| crystal | system | functional | result |
|---|---|---|---|
| Mg:HfO2 in the antipolar Pbca phase, 3.12 cation% Mg, with compensating V_O on 1.56% of O sites | epitaxial constraint: polar phase (111), biaxial strain +1%, orientation of lowest energy for this phase, 1 SQS, Hf31MgO63 | r2SCAN+rVV10 | mean Bader charge of Mg 1.77 e; mean Bader charge of Hf 2.73 e; mean Bader charge of O -1.37 e |
| Mg-substituted polar orthorhombic Hf0.5Zr0.5O2 with Mg on 3.12% of cation sites and 1.56% of the O sites vacant to compensate it | (111) film, biaxial strain ε = +3%, one quasi-random cation arrangement in a Zr16Hf15MgO63 cell | r2SCAN+rVV10 | mean Bader charge of Mg 1.77 e; mean Bader charge of Hf 2.73 e; mean Bader charge of Zr 2.69 e; mean Bader charge of O -1.36 e |